trigonal ordered Hf0.2Zr0.8S0.6Se1.4 (#156) / r²SCAN+D3(BJ) / length of lattice vector a: 3.744 Å / cell length c: 30.41 Å / mass density: 5.363 g/cm^3 / nearest-neighbor distance averaged over all atoms: 2.634 Å
orthorhombic Au2In (#63) / DFT (LDA) (remark: without LO-TO splitting) / highest-frequency Γ mode without LO–TO splitting: 155 cm-1
La2MnO2 (I4/mmm) / hybrid DFT (HSE06) (remark: not the ground state; doubtful: it includes the strain energy of another functional's geometry) / enthalpy of formation: -2.23 eV per atom
cubic PtSiTi (#216) / DFT (PBEsol) / Hill-averaged shear modulus GH: 74.03 GPa / VRH-averaged elastic modulus E: 195.4 GPa / C11: 247.1 GPa / C12: 147.1 GPa / C44: 96.29 GPa / frequency of the highest optical mode at Γ in the computed cell: 369.4 cm-1